DFT results

2D NbOCl2 (monolayer, NbOI2 prototype) (at +2% biaxial strain, uniform polarization reversal at fixed lattice) was studied in r2SCAN+rVV10 (remark: not checked against measurements), where its switching barrier equals 79.43 meV per 8-atom cell.